First-principles data

cubic W [Im$\bar{3}$m, cubic], step along [010] on the (100) surface, stepped (701) face without reconstruction, monolayer steps, 11.1 Å terrace width, mean of the 13-coordinate W atoms counting bonds up to 3.28 Å; DFT-PBEsol; outward relaxation perpendicular to the vicinal surface relative to the bulk-terminated position: 0.02 Å; mean bond strain with respect to the bulk crystal: -0.7 %; centroid of the occupied d-projected DOS with respect to E$_F$: -2.99 eV
hexagonal titanium silicide TiSi$_2$ [P6$_2$22, hexagonal], (01$\bar{1}$2) facet, C40 structure, 15.3 Å slab, relaxed in the 1×1 cell, cut between atomic planes 0.44 Å apart, with 1 Si per cell outermost on one side and 2 Si per cell on the other, on the side cut with 1 Si per cell outermost, for the outermost Si atom; DFT-r2SCAN (remark: r2SCAN probably overstates the clean faces' magnetism); vertical shift from the bulk lattice site (positive towards the vacuum): 0.17 Å; lateral displacement relative to the bulk-terminated position: 0.72 Å; partial charge from Bader analysis: -0.60 e; closest Si–Si separation: 2.417 Å